ordered Hf$_{0.5}$Zr$_{0.5}$O$_{2}$ (Pc), Al$_{\mathrm{Zr}}$–W$_{\mathrm{Hf}}$, polar orthorhombic phase, Hf and Zr in alternate (001) planes, charge +2, spin 1/2, about C1 symmetry, nucleus: Zr with 7 O at 2.05 to 2.53 Å, 2.53 Å from the atom with the most spin
functional: r2SCAN on HSE06 geometries
remark: the isotropic part is numerically unsure by about 3 MHz; the isotropic part lacks core polarization; in a test radical the isotropic part was over 25% off the all-electron value
isotropic ⁹¹Zr HFCC: 4.22 MHz

m-zirconium(IV) oxide, Te$_{\mathrm{O}}$, charge -1, spin 1/2, on the O site with 3 Zr at a mean 2.09 Å, about C1 symmetry, nucleus: Zr with 7 O at 2.04 to 2.39 Å and 1 Te at 3.41 Å, 4.12 Å from the atom with the most spin
functional: DD-PBE0 on HSE06 geometries
remark: hardly checked against measurements for such a metal; much of the isotropic part may be the PAW potential's error; the isotropic part is numerically unsure by about 3 MHz; the orbital term is left out, and may be large; the isotropic part lacks core polarization
isotropic ⁹¹Zr HFCC: 3.49 MHz